LaIr5Si2 [Immm]; DFT-r2SCAN; ΔEf -0.74 eV atom⁻¹
Cu16InAl15Se24S8 [P1], gap: own, wavelength: 589, thickness: 500; DFT-r2SCAN; calculated absorption onset relative to the band gap 0.13 eV; calculated EP at the smallest direct gap 1.40 eV; optical constant n at 589 nm 2.56; 589 nm birefringence 0.039
Cu1 Fe2 Ge2 (011) [Pmma, orthorhombic]; DFT-r2SCAN; surface energy per unit area 1.54 J m-2
S4 Y2 Zn1 [Pnma, orthorhombic]; DFT-HSE06; calculated direct gap Eg^dir 3.38 eV; calculated Eg^SOC 3.36 eV
Cu1 Te2 Y1 [P3m1, trigonal]; DFT-r2SCAN; density 6.01 g/cm^3; E_coh 4.20 eV atom⁻¹
Co1 Ge2 Tm1 (131) [Cmcm, orthorhombic]; RPBE; DFT (RPBE) adsorption energy for H* -0.15 eV; DFT (RPBE) adsorption energy for S* -1.55 eV; RPBE adsorption energy difference E_ads(H) − E_ads(S) 1.39 eV
Sc2BiTe [P63/mmc]; r2SCAN+rVV10; ΔEf -1.10 eV atom⁻¹
half-Heusler lanthanum platinum bismuthide; r2SCAN+rVV10; density 10.96 g/cm^3; energy relative to competing phases -56 meV per atom; E_coh 5.45 eV atom⁻¹; DOS at EF 0.00 per eV per atom
As1 Cd2 Ge2 P3 (30-1) [C2, monoclinic]; DFT-r2SCAN; r2SCAN molecular adsorption energy of CH4 -0.11 eV
Ba4 Nb2 O9 [P-6, hexagonal]; DFT-r2SCAN; volume per atom 17.4 Å^3/atom
Fe1 In24 S36 Si11 [P1, triclinic]; DFT-HSE06; calculated E_gap 1.28 eV
Ni1 Re3 [P63/mmc, hexagonal]; r2SCAN+rVV10; density 19.03 g/cm^3; energy relative to competing phases -101 meV per atom; E_coh 7.35 eV atom⁻¹; DOS at EF 0.34 per eV per atom
Al1 As1 Se3 [Cmc21, orthorhombic]; rev-vdW-DF2; ΔEf -0.48 eV atom⁻¹
Ni1 O8 W2 Zn1 [P2/c, monoclinic]; r2SCAN+U; volume per atom 10.8 Å^3/atom
hafnium oxysulfide (111) [P213, cubic]; DFT-r2SCAN; surface energy per unit area 0.90 J m-2
AcCu2Zn9 [I41/amd], (310) surface; DFT-r2SCAN; surface energy per unit area 1.31 J m-2
B1 Ir2 [P63/mmc, hexagonal]; DFT (LDA); ΔEf -0.15 eV atom⁻¹
Sc3TlB [Pm-3m], (210) surface; DFT-PBEsol; E_vac − EF 3.24 eV
Si53As [F-43m]; DFT-HSE06; density 2.39 g/cm^3; energy relative to competing phases 17 meV per atom
Cu2ZnSiTeS3 [P1], (1-11) surface; r2SCAN+rVV10; IE (semilocal DFT) 5.40 eV; electron affinity (semilocal DFT) 3.78 eV
Ba1 Ca2 F10 Sr2 [I4/mmm, tetragonal]; r2SCAN+U, scaled to measurement; r2SCAN+U-derived photon energy of Mn(II) emission 2.25 eV
CrB-type NbB [Cmcm]; DFT-r2SCAN; mean linear thermal expansion coefficient at 300 K within the full quasi-harmonic approximation (r2SCAN) 5.1 ppm/°C; proportion of the positive part of the thermal expansion coefficient α at 300 K cancelled by phonons with Grüneisen parameter γ < 0, from the r2SCAN functional 0.00 %; vs observed: linear thermal expansion coefficient 12.9 10⁻⁶/K (δ, CrB type)
Ba5 O4 (001) [I4/m, tetragonal]; DFT-r2SCAN; surface energy per unit area 0.26 J m-2
Ca3 Mo1 O6 (10-14) [R3, rhombohedral]; r2SCAN+rVV10 (remark: may be polar); surface energy per unit area 1.28 J m-2